{"formula": "interface of Zn₀.₈₁₂₅Cd₀.₁₂₅Mg₀.₀₆₂₅S₀.₃₁₂₅Te₀.₆₈₇₅ with Al₀.₄₃₇₅Ga₀.₅₆₂₅As₀.₃₁₂₅Sb₀.₆₈₇₅ on a (110) Hg₀.₂₅Mg₀.₇₅Se substrate", "xc": "HSE06 + spin-orbit coupling", "remark": "this method failed a lab check: barrier for electrons", "electron barrier from the first layer into the second [eV]": 0.301}
{"formula": "interface of Ge₀.₂₁₈₇₅Si₀.₇₈₁₂₅ with Ge on a (110) Si₀.₈₇₅Sn₀.₁₂₅ substrate", "xc": "HSE06 + spin-orbit coupling", "electron barrier from the first layer into the second [eV]": 0.289, "hole barrier from the first layer into the second [eV]": -0.637, "calculated first layer's gap [eV]": 0.950, "calculated second layer's gap [eV]": 0.602}
{"formula": "β-Al0.75In0.5Ga0.75O3/β-Al0.25Ga1.75O3 on β-Al0.5Ga1.5O3(010)", "xc": "a dielectric-dependent hybrid + spin-orbit coupling", "electron barrier from the first layer into the second [eV]": 0.355, "calculated first layer's gap [eV]": 4.94, "calculated second layer's gap [eV]": 5.38}
{"formula": "interface of Ga₀.₃₁₂₅In₀.₆₈₇₅As with GaSb₀.₇₅As₀.₂₅ on a (001) InAs substrate", "xc": "HSE06 + spin-orbit coupling", "electron barrier from the first layer into the second [eV]": 0.580, "hole barrier from the first layer into the second [eV]": -0.408, "calculated first layer's gap [eV]": 0.205, "calculated second layer's gap [eV]": 0.377}
{"formula": "interface of ZnTe₀.₀₆₂₅Se₀.₉₃₇₅ with MgS on a (110) Hg₀.₀₆₂₅Mg₀.₉₃₇₅S substrate", "xc": "HSE06 + spin-orbit coupling", "electron barrier from the first layer into the second [eV]": 0.591, "hole barrier from the first layer into the second [eV]": 1.74, "calculated first layer's gap [eV]": 2.18, "calculated second layer's gap [eV]": 4.51}
{"formula": "In0.8125Ga0.1875As/In0.6875Al0.25Ga0.0625As0.5P0.5 on InP(001)", "xc": "HSE06 + spin-orbit coupling", "electron barrier from the first layer into the second [eV]": 0.534, "hole barrier from the first layer into the second [eV]": 0.403, "calculated first layer's gap [eV]": 0.421, "calculated second layer's gap [eV]": 1.36}
{"formula": "interface of AlSb₀.₃₁₂₅P₀.₆₈₇₅ with Ga₀.₀₆₂₅Al₀.₉₃₇₅P on a (001) GaAs substrate", "xc": "HSE06 + spin-orbit coupling", "electron barrier from the first layer into the second [eV]": -0.267, "hole barrier from the first layer into the second [eV]": 0.713, "calculated first layer's gap [eV]": 1.42, "calculated second layer's gap [eV]": 1.87}
{"formula": "interface of CdS0.5625Se0.25Te0.1875 with CdTe0.1875S0.8125 on a (001) CdTe0.1875S0.8125 substrate", "xc": "HSE06 + spin-orbit coupling", "electron barrier from the first layer into the second [eV]": 0.0214, "hole barrier from the first layer into the second [eV]": 0.0465, "calculated first layer's gap [eV]": 1.47, "calculated second layer's gap [eV]": 1.53}
{"formula": "interface of PbZrO₃ with LaYO₃ on a (001) LaYO₃ substrate", "xc": "a dielectric-dependent hybrid + spin-orbit coupling", "remark": "this method failed a lab check: barrier for electrons", "electron barrier from the first layer into the second [eV]": 3.21}
{"formula": "interface of Zn₀.₅Mg₀.₅S₀.₄₃₇₅Se₀.₅₆₂₅ with ZnSe on a (001) ZnSe substrate", "xc": "HSE06 + spin-orbit coupling", "electron barrier from the first layer into the second [eV]": -0.217, "hole barrier from the first layer into the second [eV]": -0.642, "calculated first layer's gap [eV]": 3.18, "calculated second layer's gap [eV]": 2.32}
{"formula": "Al0.1875Ga0.8125Sb/InAs0.9375Sb0.0625 on GaSb(001)", "xc": "HSE06 + spin-orbit coupling", "electron barrier from the first layer into the second [eV]": -1.02, "hole barrier from the first layer into the second [eV]": 0.426, "calculated first layer's gap [eV]": 0.800, "calculated second layer's gap [eV]": 0.208}
{"formula": "In0.3125Ga0.6875As/In0.125Ga0.875As0.75P0.25 on In0.125Al0.875As(001)", "xc": "HSE06 + spin-orbit coupling", "electron barrier from the first layer into the second [eV]": 0.265, "hole barrier from the first layer into the second [eV]": 0.119, "calculated first layer's gap [eV]": 0.839, "calculated second layer's gap [eV]": 1.22}
{"formula": "interface of Ge₀.₄₀₆₂₅Si₀.₅₉₃₇₅ with Ge₀.₂₁₈₇₅Si₀.₇₈₁₂₅ on a (001) Si₀.₇₅Ge₀.₂₅ substrate", "xc": "HSE06 + spin-orbit coupling", "electron barrier from the first layer into the second [eV]": -0.116, "hole barrier from the first layer into the second [eV]": 0.187, "calculated first layer's gap [eV]": 0.951, "calculated second layer's gap [eV]": 1.02}
{"formula": "interface of Al₀.₈₁₂₅In₀.₁₈₇₅As with Al₀.₈₁₂₅Ga₀.₁₈₇₅As₀.₈₁₂₅Sb₀.₁₈₇₅ on a (001) GaAs substrate", "xc": "HSE06 + spin-orbit coupling", "electron barrier from the first layer into the second [eV]": -0.0384, "hole barrier from the first layer into the second [eV]": -0.283, "calculated first layer's gap [eV]": 1.85, "calculated second layer's gap [eV]": 1.53}
{"formula": "interface of GaAs with In₀.₂₅Al₀.₁₂₅Ga₀.₆₂₅As₀.₈₇₅Sb₀.₁₂₅ on a (001) GaAs substrate", "xc": "HSE06 + spin-orbit coupling", "electron barrier from the first layer into the second [eV]": -0.111, "hole barrier from the first layer into the second [eV]": -0.241, "calculated first layer's gap [eV]": 1.30, "calculated second layer's gap [eV]": 0.952}
{"formula": "interface of Cd₀.₉₃₇₅Zn₀.₀₆₂₅Se with Mg₀.₆₈₇₅Cd₀.₃₁₂₅Se on a (001) InP substrate", "xc": "HSE06 + spin-orbit coupling", "electron barrier from the first layer into the second [eV]": 0.785, "hole barrier from the first layer into the second [eV]": 0.553, "calculated first layer's gap [eV]": 1.36, "calculated second layer's gap [eV]": 2.69}